{"formula": "triclinic WReS₄ (tungsten rhenium sulfide)", "sg": "P1̄, No. 2", "case": "2D sheet, 2 layers", "xc": "r2SCAN+D3(BJ)", "ionization potential [eV]": 5.9}
{"formula": "trigonal ZnHfN₂ (zinc hafnium nitride)", "sg": "P3m1, No. 156", "case": "(112̄0) surface plane, 4.8 Å film", "xc": "r2SCAN+rVV10", "ionization potential [eV]": 4.4}